Simulation summary

- Nd<sub>2</sub>CoN<sub>3</sub> (Immm, #71), double counting: fixed, bands: r2scan, kelvin: 600: r2SCAN+DMFT at 600 K with no U on the anions and a fixed double counting, paramagnetic, with an assumed rate for phonons (remark: with mostly assumed scattering) ρ (paramagnetic, DMFT, T = 600 K) 120 micro-ohm cm
- Fe5Ga2Si (I4/mmm), j: 0.3, double counting: fixed, bands: r2scan, kelvin: 600: r2SCAN+DMFT at 600 K with J = 0.3 eV and a fixed double counting, paramagnetic, with an assumed rate for phonons (remark: with mostly assumed scattering) ρ (paramagnetic, DMFT, T = 600 K) 64 micro-ohm cm
- Fe<sub>2</sub>IrGa (F-43m, #216), j: 1.1, double counting: fixed, bands: r2scan, kelvin: 600: r2SCAN+DMFT at 600 K with J = 1.1 eV and a fixed double counting, paramagnetic, with an assumed rate for phonons ρ (paramagnetic, DMFT, T = 600 K) 162 micro-ohm cm, paramagnetic-state thermoelectric power at 600 K from dynamical mean-field theory 2 μV/K
- MnCo<sub>2</sub>Ga<sub>3</sub> (P4/mmm, #123), j: 0.5, double counting: fixed, bands: r2scan, kelvin: 600: r2SCAN+DMFT at 600 K with J = 0.5 eV and a fixed double counting, paramagnetic, with an assumed rate for phonons ρ (paramagnetic, DMFT, T = 600 K) 112 micro-ohm cm, paramagnetic-state thermoelectric power at 600 K from dynamical mean-field theory -3 μV/K
- Fe<sub>4</sub>Ni<sub>5</sub> (I4/mmm, #139), j: 0.3, double counting: fixed, bands: r2scan, kelvin: 600: r2SCAN+DMFT at 600 K with J = 0.3 eV and a fixed double counting, paramagnetic, with an assumed rate for phonons (remark: with mostly assumed scattering) ρ (paramagnetic, DMFT, T = 600 K) 45 micro-ohm cm
- Ta<sub>2</sub>Fe<sub>3</sub>Ga (P6<sub>3</sub>/mmc, #194), j: 1.8, double counting: fixed, bands: r2scan, kelvin: 600: r2SCAN+DMFT at 600 K with J = 1.8 eV and a fixed double counting, paramagnetic, with an assumed rate for phonons ρ (paramagnetic, DMFT, T = 600 K) 158 micro-ohm cm, paramagnetic-state thermoelectric power at 600 K from dynamical mean-field theory 1 μV/K
- A-site-ordered perovskite BiCu<sub>3</sub>Mn<sub>4</sub>O<sub>12</sub>, double counting: fixed, bands: pbesol, kelvin: 600: PBEsol+DMFT at 600 K with a fixed double counting, paramagnetic, with an assumed rate for phonons ρ (paramagnetic, DMFT, T = 600 K) 526 micro-ohm cm, paramagnetic-state thermoelectric power at 600 K from dynamical mean-field theory -40.3 μV/K
- Fe<sub>3</sub>Co<sub>3</sub>Si<sub>2</sub> (R3m, #160), j: 0.4, double counting: fixed, bands: r2scan, kelvin: 600: r2SCAN+DMFT at 600 K with J = 0.4 eV and a fixed double counting, paramagnetic, with an assumed rate for phonons ρ (paramagnetic, DMFT, T = 600 K) 108 micro-ohm cm
- cubic perovskite strontium chromite, j: 0.2, double counting: following, bands: r2scan, kelvin: 600: r2SCAN+DMFT at 600 K with J = 0.2 eV, paramagnetic, with an assumed rate for phonons (remark: with mostly assumed scattering) ρ (paramagnetic, DMFT, T = 600 K) 71 micro-ohm cm
- Fe5Ni7 (P4/mmm), j: 0.2, double counting: fixed, bands: r2scan, kelvin: 600: r2SCAN+DMFT at 600 K with J = 0.2 eV and a fixed double counting, paramagnetic, with an assumed rate for phonons (remark: with mostly assumed scattering) ρ (paramagnetic, DMFT, T = 600 K) 32 micro-ohm cm
- Mn<sub>3</sub>Co<sub>4</sub>Ga (I4/mmm, #139), j: 0.2, double counting: fixed, bands: r2scan, kelvin: 600: r2SCAN+DMFT at 600 K with J = 0.2 eV and a fixed double counting, paramagnetic, with an assumed rate for phonons (remark: with mostly assumed scattering) ρ (paramagnetic, DMFT, T = 600 K) 55 micro-ohm cm
- HfFeGe (P-62m), j: 0.4, double counting: fixed, bands: r2scan, kelvin: 600: r2SCAN+DMFT at 600 K with J = 0.4 eV and a fixed double counting, paramagnetic, with an assumed rate for phonons (remark: with mostly assumed scattering) ρ (paramagnetic, DMFT, T = 600 K) 128 micro-ohm cm